DFT results

Calculations on Pt on Al's site in wurtzite AlN [P63mc] (charge +1, 2 unpaired electrons) with PBEsol (partly with r2SCAN force constants) + T-matrix (remark: not checked against measurements; the defect's scattering is probably a little low; a charged defect's resonance can depend on the cell's size; leaves out scattering by the defect's spin or reorientation) yield a lowest phonon scattering resonance frequency (sharp or broad) from phase-shift analysis of 2.1 THz. Calculations on beryllium-site zinc (ZnBe) in wurtzite BeO [P6_3mc] (neutral) with HSE06 (partly with r2SCAN force constants) + T-matrix (remark: not checked against measurements) yield a lowest phonon scattering resonance frequency (sharp or broad) from phase-shift analysis of 4.8 THz.